Calculations on GaP(110) [F-43m] with an AlP(110) [F-43m] overlayer with r²SCAN+rVV10 with HSE06 band edges yield a valence band step from GaP to AlP of -0.66 eV and a conduction band step from GaP to AlP of -0.61 eV. As measured, the interface of AlP with GaP (zincblende) has a valence band offset of 0.55 eV (GaP's edge is the higher). With r²SCAN+rVV10 with dielectric-dependent hybrid r²SCAN band edges, we obtain for CdSiAs2(110) [I-42d] with an AgInS2(110) [I-42d] overlayer (remark: not checked against measurements) a valence band step from CdSiAs2 to AgInS2 of -0.84 eV and a conduction band step from CdSiAs2 to AgInS2 of -0.62 eV.